Calculated properties

Crystal & System & Theory & Remark & Result \\
\hline
Al-terminated RuAl(100) surface with one Al atom at 2.8 Å depth replaced by Zn & - & BEEF-vdW on rescaled rev-vdW-DF2 geometries & the same calculation in rev-vdW-DF2 missed its lab check on pure metals & reaction energy ΔE for host + Zn(s) → Zn-substituted host + Al(s) 1.55 eV; solute segregation energy (zero at the corresponding site 5.8 Å deep, negative where this site is more stable) -0.17 eV \\
NiSi(010) slab with one Al atom substituted at the Si site 1.6 Å below its Ni/Si-terminated surface & axes b < a < c & r2SCAN+rVV10 on rescaled rev-vdW-DF2 geometries & the same calculation in rev-vdW-DF2 missed its lab check on pure metals & reaction energy ΔE for host + Al(s) → Al-substituted host + Si(s) 0.08 eV; solute segregation energy (zero at the corresponding site 5.0 Å deep, negative where this site is more stable) 0.08 eV \\
Si-terminated CoSi2(111) surface with one Si atom at 1.5 Å depth replaced by B & - & RPBE on rescaled rev-vdW-DF2 geometries & the same calculation in rev-vdW-DF2 missed its lab check on pure metals; the thin clean slab is slightly more stable with its upper planes slid & substitution energy of B for Si (B referenced to gas-phase BH3 minus 3/2 H2, Si to solid Si) 0.58 eV \\
substitutional Ta at a site 2.1 Å below the Ru(0001) surface & - & RPBE on rescaled rev-vdW-DF2 geometries & the same calculation in rev-vdW-DF2 missed its lab check on pure metals & reaction energy ΔE for host + Ta(s) → Ta-substituted host + Ru(s) -1.12 eV; solute segregation energy (zero at the corresponding site 4.2 Å deep, negative where this site is more stable) -0.49 eV \\